formula; space group; system; theory; remark; mean outward relaxation of the nearest neighbours around the defect [angstrom]; maximum atomic displacement in the host lattice [angstrom]
In4Al3P4As3; P1, no. 1; v_In^× (site 1 of 4), cell size N_atoms = 28; r²SCAN; -; -0.301; 0.483
Zr6ZnSb2; P31m, no. 157; v_Zr^× (11-fold site), cell size N_atoms = 27; r²SCAN; -; -0.028; 0.152
Ta3Sn; P4/mmm; neutral Ta-on-Sn antisite, 32-atom cell; r²SCAN; -; -0.006; 0.079
FrY2F7; Cmmm, no. 65; v_Y^×, cell size N_atoms = 30; HSE06; -; 0.020; 0.606
SnGe2Si13; Cm; neutral Si vacancy (site 6 of 9), 32-atom cell; PBEsol; doubtful: the cell, or its vacuum, may be too small for this result; 0.208; 0.894
Hf5ZrC3N3; P3m1, no. 156; v_Hf^× (site 1 of 5), cell size N_atoms = 36; r²SCAN; -; 0.136; 0.148
Nb2WSi6; C222; neutral Nb vacancy, 36-atom cell; r²SCAN; -; -0.091; 0.164
KTe3O6F; R-3; neutral K vacancy, 44-atom cell; r²SCAN; -; 0.056; 0.081
GaAl3AsSb3; P3m1, no. 156; Sb_As^×, cell size N_atoms = 32; r²SCAN; -; 0.119; 0.178
YSc2Pt9; P4/mmm, no. 123; v_Pt^× (site 3 of 4), cell size N_atoms = 24; r²SCAN; -; -0.019; 0.037
HfZr2TaSe8; C2/m, no. 12; v_Se^× (site 1 of 4), cell size N_atoms = 24; r2SCAN+D3(BJ); -; 0.352; 0.512
Cs2NaNbOF5; I4mm; neutral Cs vacancy, 30-atom cell; r²SCAN; -; 0.042; 0.138